Computed values

Within r²SCAN+D3(BJ), BaSrBi4O8 (space group No. 8) is found to have a calculated band gap of 3.06 eV.

TaMnC (space group P-62m) was studied in rSCAN, where its density of states N(E) averaged over approximately EF ± 0.2 eV equals 0.515 states/eV per atom.

Within r2SCAN, TeSe (space group No. 194) is found to have an E_form of 0.27 eV/atom.

Within PBEsol, MgRhCuZn (space group No. 47) is found to have a cell volume per atom of 13.5 Å3/atom.

Within vdW-DF-cx, Pt2In3 (space group No. 164) (-4.5% strain along the [0001] axis, no transverse cell relaxation) is found to have a density of states N(E) averaged over approximately EF ± 0.2 eV of 0.234 states/eV per atom, an E_strain of 29.23 meV/atom and a tension-positive uniaxial stress of -11.42 GPa.

CdTl4P4Se (space group R3m) (+3.6% uniaxial strain along [1-100]) was studied in r2SCAN, where its cell volume per atom equals 28.3 Å3/atom.

Within BEEF-vdW, MoCo5 (space group No. 65) ((100) in-plane biaxial strain of -3%) is found to have a magnetization M of 0.81 μ_B/atom.

ordered Hf0.25Ti0.75O2 (space group No. 3) was studied in r2SCAN, where its calculated density equals 5.810 g/cc, its mean NN distance equals 1.901 Å, its a equals 4.640 Å, its b lattice parameter equals 5.566 Å, its lattice constant c equals 4.982 Å and its β (conventional cell) equals 90.85 deg.